DFT results

Rb2NiF4 [I4/mmm]
functional: r2SCAN+U
formation energy: -2.7 eV per atom

B6EuMn2 [Immm]
functional: r²SCAN
G-modulus: 170 GPa
E: 392 GPa